First-principles data

We ran RPBE//r2SCAN+rVV10 on the reaction HfBr3* + F* + SiBr4(g) → HfBr4* + SiFBr3(g) at a top Hf atom (originally bonded to 6 F) on amorphous-phase HfOF2 (lateral cell area of 1.39 nm²) (remark: not checked against measurements; a state may be metastable; one site of one small amorphous model) and found that its energy change on ligand uptake is 0.66 eV.
When one N2 molecule on suspended single-layer hexagonal BN containing a triangular four-atom vacancy, one N and its three neighbours removed, with 6 edge atoms each passivated by a single H is calculated with r2SCAN+rVV10 (remark: r2SCAN+rVV10 missed its lab check on the few such cases measured), the energy at the top of the permeation barrier, measured from the gas-phase level is 1.34 eV, the physisorption energy (negative if bound) is -0.160 eV and the penetration barrier relative to the physisorption minimum is 1.50 eV.
We ran RPBE//rev-vdW-DF2 on the formation of CHOH* and O* from HCOOH* on the Rh(111) slab with EtCp preadsorbed at a surface density of 1.9 nm⁻² (simulation cell of 1.57 nm² in the surface plane) and found that its E_a,rev (from separately adsorbed products) is 0.86 eV.
When a defect pair of an interstitial O atom and an interstitial O atom in β-trisilicon tetranitride (M_tot = 0 μ_B at q = 0, M_tot = 1 μ_B at q = -1, metastable state at q = 0) is calculated with r2SCAN meta-GGA (remark: this method missed its lab check), the trap level E_t − E_v (0/−1) is 1.06 eV and the trap depth E_c − E_t (0/−1) is 3.93 eV.
When polar o-HfO2 with 12.5% of the cations replaced by Ce (film orientation (001), -2% biaxial strain, single quasi-random Hf28Ce4O64 supercell, lowest unconstrained path located for switching 32 formula units) is calculated with HSE06 on r2SCAN+rVV10 geometries (remark: not checked against measurements), the activation barrier for ferroelectric switching is 45.1 meV per formula unit.
When an In atom (with a share of the trapped electrons; neighbours O at 2.14, 2.22, 2.27 and 2.36 Å; nearest metal In at 2.84 Å; 1.84 Å from the defect) at an O vacancy holding one H (charge -1; as H on metal; the missing O was bonded to 2 In and 1 Ga; nearest metals In at 1.8 Å, In at 1.8 Å, Ga at 2.1 Å, In at 3.1 Å and Ga at 3.2 Å) in amorphous In-Ga-Zn-O (In:Ga:Zn = 4:2:3) is calculated with r2SCAN meta-GGA (remark: a learned potential made the glass; it may ionize in a larger cell; metals trap two of the electrons, and in HSE06 such forms are almost never as stable as charge +1), the number of s electrons gained within the atom's sphere on introducing the defect is 0.13.
When a defect pair of Ge at the Al position and Zr at the Al position in α-aluminum(III) oxide (charge -1, spin 1/2, about C3 symmetry, nucleus: Al with 6 O at 1.85 to 1.98 Å, 4.75 Å from the atom with the most spin, mean of 3 alike) is calculated with HSE06 hybrid DFT (remark: the isotropic part lacks core polarization), the principal ²⁷Al hyperfine coupling of smallest magnitude is 4.37 MHz, the intermediate-magnitude principal component of A(²⁷Al) is 4.41 MHz and the largest-magnitude principal component of A(²⁷Al) is 5.37 MHz.
We ran r2SCAN+rVV10 on Pb-doped SrTiO3 perovskite (4 Pb replacing Sr per 8 f.u.) (1 SQS cell, unstressed, sp. gr. P42mc, a_pc ≤ b_pc ≤ c_pc) (remark: not checked against measurements; omits the quantum motion that keeps real SrTiO3 non-polar; includes local shifts around the defects) and found that its mean polar off-centring of titanium along the a axis is 0.000 Å, its average Ti polar off-centering along b is 0.000 Å and its polar displacement parallel to c averaged over titanium sites is 0.206 Å.
When a defect pair of Zn at the Ga position and an interstitial H atom in CuAu-I ordered InGaAs2 (space group P-4m2, tetragonal) (ordered model with indium and gallium on alternate (001) planes (actual alloy mostly disordered), defect charge 0) is calculated with r2SCAN meta-GGA, the Bader charge of one As atom 2.5 Å from the defect center is -0.27 e, the avg. Bader charge (2 As sites, 2.6 Å from defect center) is -0.71 e, the Bader charge of one As atom 2.9 Å from the defect center is -0.71 e, the Bader charge of one Ga atom 3.9 Å from the defect center is 0.68 e, the avg. Bader charge (2 In sites, 4.0 Å from defect center) is 0.70 e and the avg. Bader charge (2 In sites, 4.3 Å from defect center) is 0.71 e.
When an O atom (bonded to 4 In at 2.05 to 2.28 Å) in In2O3 (amorphous) (melt-quench model no. 5, without defects) is calculated with LAK on r2SCAN geometries (remark: such values missed their lab check; a learned potential made the glass), the ¹⁷O NMR quadrupolar coupling parameter C_Q is 2.36 MHz.
When layered hexagonal ZnO doped with 8.33 cat% Cd, held flat (ε_xx = ε_yy = +3% referred to the wurtzite phase's (0001) plane, one SQS realization, Zn44Cd4O48) is calculated with DFT-LDA (remark: not checked against measurements), the unit-cell parameter a is 3.314 Å and the lattice constant c is 4.625 Å.
When the band of the Si-O stretch of OH bonded to Al and Si (one mode per cell) at the reacting site after the step O-SiMe3* + AlMe3 → O-AlMe2* + SiMe4 (earlier: SiMe3(NMe2) binds at O-H and loses NMe2 as HNMe2) on (101) surface of α-cristobalite SiO2 with 4.9 Q³ silanols/nm² (lateral cell size 1.6 nm²) is calculated with DFT (PBEsol) (remark: not checked against measurements; the product may have lower forms; less sure, as it couples to atoms that were held; rough, from few k-points), the total in-plane IR intensity per cell (both components added) is 370 km/mol.
When a Ga atom (with a share of the trapped electrons; neighbours O at 1.82, 1.96 and 2.01 Å; nearest metal In at 2.64 Å; 1.63 Å from the defect) at an O vacancy (charge 0; the missing O was bonded to 2 In and 1 Ga; nearest metals Ga at 1.6 Å, In at 1.7 Å, In at 2.7 Å, In at 2.9 Å and Ga at 3.4 Å) in a-In-Ga-O (cation ratio In:Ga = 1:2) is calculated with HSE06 on r2SCAN geometries (remark: such values missed their lab check; a learned potential made the glass), the ⁷¹Ga NMR quadrupolar coupling parameter C_Q is -30.2 MHz and the η (EFG) is 0.63.
We ran r2SCAN+rVV10 on the reaction Ga-O + CH3OH → Ga-OCH3 + H-O of one molecule with one Ga-O bond in amorphous phase of InGaZnO4 (one scissile bond of 1.84 Å selected for a low-lying transition state, with 4 O around the target Ga and 3 Ga around the leaving O, whose other bonds are at 114° and 152° to it) (remark: a learned potential made the glass; other bonds change too; the attacked bond doesn't fully break; a higher saddle may lie on the way) and found that its ΔZPE‡ relative to the separated gas molecule and glass host is 0.01 eV.
When a Ga atom (bonded to 4 O at 1.80 to 1.86 Å) in a-Ga-Zn-O (cation ratio Ga:Zn = 1:2) (melt-quench model no. 7, without defects) is calculated with LAK on r2SCAN geometries (remark: such values missed their lab check; a learned potential made the glass), the ⁷¹Ga NMR quadrupolar coupling parameter C_Q is 13.9 MHz.
We ran rev-vdW-DF2 on the reaction dmap* + HCOOH* → Hdmap* + HCOO* on Cu(111) (Hdmap: 1-dimethylamino-2-propanol, dmap: 1-dimethylamino-2-propoxide) (remark: not checked against measurements) and found that its energy of reaction with all species adsorbed separately is -0.07 eV.
We ran PBEsol on r2SCAN geometries on interstitial Pt in Ni2Si (space group Pnma) (remark: not checked against measurements; it pushes an atom of Ni off its site) and found that its solution energy of Pt relative to bulk Pt is 3.20 eV.
We ran BEEF-vdW on rev-vdW-DF2 geometries on an ordered monolayer of the amine C12H27N (R-NH2 → RNH2*, R = dodecyl) on pristine RuO2(110) (3.4 × 10¹⁴ molecules/cm², 2 per cell) (remark: not checked against measurements; r2SCAN+rVV10's magnetism here may be an artefact; without spin, though the layer may be magnetic) and found that its reaction energy per molecule relative to the uncoated surface and gas-phase molecules (negative = favorable) is -2.11 eV.
We ran LAK on r2SCAN geometries on an O atom (neighbours Ga at 1.88 Å (which has 4 O), Zn at 1.94 Å (4 O), Zn at 2.05 Å (4 O), Zn at 2.27 Å (4 O); 2.79 Å from the defect) at an O vacancy (charge +2; the missing O was bonded to 4 Zn; nearest metals Zn at 2.1 Å, Zn at 2.6 Å, Zn at 2.7 Å, Zn at 2.8 Å and Zn at 3.4 Å) in a-Ga-Zn-O (cation ratio Ga:Zn = 1:5) (remark: such values missed their lab check; a learned potential made the glass) and found that its ¹⁷O NMR quadrupolar coupling parameter C_Q is 2.87 MHz and its η (EFG) is 0.71.
When a Ga atom (bonded to 5 O at 1.85 to 2.20 Å; 3.3 Å from the defect's centre; 4.1 Å into the amorphous InGaZnO4 from the interface) at interstitial H (charge +1; 6.8 Å into the amorphous InGaZnO4 from the interface) in a stack of a-HfO2 on a-InGaZnO4 is calculated with HSE06 hybrid DFT (remark: one small model of the interface), the ground-state Ga partial charge from intrinsic atomic orbitals is 1.05 e.
When Bi_3 cluster supported on a WS2 monolayer (no chemical reaction with the support) is calculated with rev-vdW-DF2 (remark: the same calculation in r2SCAN+rVV10 missed its lab check), the E_upright/heaped − E_flat is 0.24 eV.
When an O atom (bonded to 2 Si at 1.61 to 1.63 Å with an angle of 142°; 2.1 Å from the defect's centre; 5.5 Å into the amorphous SiO2 from the other interface) at a Si dangling bond (backed by three O) with added Cl (charge 0; 5.7 Å into the amorphous SiO2 from the interface) in a stack of nitrided SiO2/Si(001) is calculated with PBEsol ΔSCF on HSE06 geometries (remark: atoms' shifts narrowly missed their lab check; one small model of the interface), the defect-induced shift in the O 1s binding energy of the same atom is 0.28 eV, the O 1s binding-energy shift excluding final-state screening, vs. the same atom with no defect is 0.31 eV and the screening part of the defect-induced O 1s core-level shift (same atom, with vs. without the defect) is -0.03 eV.
When tetragonal (P42/nmc) Hf0.5Zr0.5O2 with uncompensated O vacancies on 3.12% of the O sites (epitaxially strained to the (001) plane of the polar phase at -2% biaxial strain, in its own lowest-energy orientation, single Hf16Zr16O62 SQS) is calculated with r2SCAN+rVV10, the ECN of Hf is 6.5, the average length of bonds to Hf is 2.130 Å, the ECN of Zr is 6.4, the average length of bonds to Zr is 2.152 Å, the ECN of O is 3.3 and the average length of bonds to O is 2.140 Å.
We ran PBEsol (partly with r2SCAN force constants) + T-matrix and Boltzmann transport on Ce at the Ga position in monoclinic gallium sesquioxide (1×10²⁰ defects per cm³ on octahedral gallium sites, each of charge +1, ignoring scattering by free electrons and holes, mean over crystal directions) (remark: the same calculation in r2SCAN missed its lab check on dopants that give free carriers; the defect's scattering is probably a little low) and found that its κ_lat at 300 K with the defect modeled as a pure force-constant perturbation is 12.8 W/mK.